DFT results

| formula | case | method | remark | result |
|---|---|---|---|---|
| As dangling bond (backed by three Ga) with added OH near the interface of HfO2 on GaAs(110) | d = 1.1 Å from interface 2 into GaAs, lower GaAs(110)/HfO₂ interface | r²SCAN | one site in one model; one charge is only metastable; a lower structure may be missing; the passivant also bonds to other atoms; the passivant doesn't stay bonded at the defect; the defect moves or rebonds away from this site; its depth differs with its charge; the same calculation in HSE06 missed its lab check | transition level above valence band of GaAs (0/-1) -0.68 eV |
| V_As near the interface of coherently strained Al₀.₂₅Ga₀.₇₅As on GaAs(001) | 6.4 Å from the interface 1 plane, in GaAs, coordinated to 4 Ga | HISS | one site in one model; a metastable level in HSE06; the defect moves or rebonds away from this site; not converged with the cell's size; the same calculation in HSE06 missed its lab check | transition level above valence band of GaAs (-1/-2) 1.26 eV; transition level above valence band of GaAs (-2/-3) 0.81 eV |
| an As vacancy near the interface of Al2O3 on Ga-terminated GaAs(001) | 7.6 Å into the GaAs from interface 1, the upper cation-terminated (001) face of GaAs against Al2O3, at a site bonded to 4 Ga | TASK | one site in one model; the same calculation in HSE06 missed its lab check | transition level above valence band of GaAs (+1/-1) 0.53 eV |